Calculated properties

Compound  System  Method  Remark  Result
amorphous Si₃N₄ with 4.3 NH₂ and 4.3 NH per nm², with adsorbed HCOOH  adsorbed as the whole molecule, 0.86 per square nanometre  rev-vdW-DF2//r²SCAN+rVV10  not checked against measurements; one small patch, and a learned potential made the glass; the surface is metastable, as it has a lower form  adsorption energy E_ads (negative = exothermic) -0.95 eV
iPrOH adsorbed on Ge(100)-(2×1), with one H on each dimer atom  coverage 0.78 per nm², intact  HSE06-D3//r²SCAN+rVV10  not checked against measurements  adsorption energy E_ads (negative = exothermic) -0.40 eV
Si₂Cl₆ adsorbed on silicon (100)-(2×1) terminated with one Cl per dimer atom  adsorbed as the whole molecule, 0.85 per square nanometre  r²SCAN+rVV10  not checked against measurements  adsorption energy E_ads (negative = exothermic) -0.41 eV
SiHF₃ on δ-Ni₂Si(100), Ni-terminated, in the b < a < c axis setting  -  r²SCAN+rVV10//rev-vdW-DF2  the same calculation in rev-vdW-DF2 missed its lab check; some starts fell apart, so it may be short-lived  E_ads (negative if bound) -1.36 eV; formation energy relative to HF(g), SiH₄(g) and H₂(g) -5.51 eV
HNEt2 adsorbed on Si0.5Ge0.5(100)-(2×1), with one H on each dimer atom  coverage 0.82 per nm², intact  r²SCAN+rVV10  not checked against measurements; one random arrangement of the alloy  adsorption energy E_ads (negative = exothermic) -0.38 eV
Co(EtCp)2 adsorbed on Co(0001)  -  r²SCAN+rVV10//rev-vdW-DF2  the same calculation in rev-vdW-DF2 missed its lab check  E_ads (negative if bound) -1.84 eV; formation energy (reference species: Co(s), CH₄(g), H₂(g)) 14.47 eV
Al(CH₃)₃/Mo(321)  -  optB88-vdW//rev-vdW-DF2  the same calculation in rev-vdW-DF2 missed its lab check; some starts fell apart, so it may be short-lived  E_ads (negative if bound) -2.37 eV; formation energy (reference species: Al(s), CH₄(g), H₂(g)) -0.55 eV
COF₂/hydroxylated α-Al₂O₃(0001), bridging OH density 15.3 nm⁻²  adsorbed as the whole molecule, 0.73 per square nanometre  ωB97M-V//r²SCAN+rVV10  not checked against measurements  adsorption energy E_ads (negative = exothermic) -0.53 eV
MoF₅(ads) on β-Mo₂N(001) (Mo/N-term.)  -  r²SCAN+rVV10//rev-vdW-DF2  the same calculation in rev-vdW-DF2 missed its lab check; may include the slab's own magnetism  E_ads (negative if bound) -6.39 eV; formation energy (reference species: Mo(s), HF(g), H₂(g)) -7.24 eV
CH2CNH adsorbed on Al-terminated RuAl(100)  -  RPBE//rev-vdW-DF2  the same calculation in rev-vdW-DF2 missed its lab check  E_ads (negative if bound) -1.77 eV; formation energy relative to CH₄(g), NH₃(g) and H₂(g) 2.66 eV
Al(CH₃)₂Cl/W(110)  -  r²SCAN+rVV10//rev-vdW-DF2  the same calculation in rev-vdW-DF2 missed its lab check; some starts fell apart, so it may be short-lived  E_ads (negative if bound) -2.39 eV; energy of formation from Al(s), CH₄(g), HCl(g) and H₂(g) -2.17 eV
cyclo[CH2CH2CH2CHCH] adsorbed on Mo/Si-terminated tetragonal MoSi2(110)  -  r²SCAN+rVV10//rev-vdW-DF2  the same calculation in rev-vdW-DF2 missed its lab check  E_ads (negative if bound) -1.33 eV; formation energy relative to CH₄(g) and H₂(g) 4.10 eV
SiH2I2 adsorbed on bare monoclinic ZrO2(-111)  coverage 0.75 per nm², intact  HSE06-D3//r²SCAN+rVV10  not checked against measurements; partly dissociated, with a bond stretched by over 18%; at best metastable, as a reacted form is lower in r2SCAN+rVV10  adsorption energy E_ads (negative = exothermic) -2.39 eV
α-quartz SiO₂(0001) (9.7 geminal silanols per nm²) with adsorbed H₂S  adsorbed as the whole molecule, 0.70 per square nanometre  HSE06-D3//r²SCAN+rVV10  the same calculation in r2SCAN+rVV10 missed its lab check  adsorption energy E_ads (negative = exothermic) -0.26 eV
Ru(EtCp)2 adsorbed on bare amorphous InGaZnO4  coverage 0.86 per nm², intact  HSE06-D3//r²SCAN+rVV10  not checked against measurements; one small patch, and a learned potential made the glass; a bond of the surface opens  adsorption energy E_ads (negative = exothermic) -1.83 eV
SiH₂I₂ on clean Cu(111)  adsorbed as the whole molecule, 1.14 per square nanometre  r²SCAN+rVV10  this method missed its lab check; partly dissociated, with a bond stretched by over 18%; at best metastable, as a reacted form is lower in r2SCAN+rVV10  adsorption energy E_ads (negative = exothermic) -2.56 eV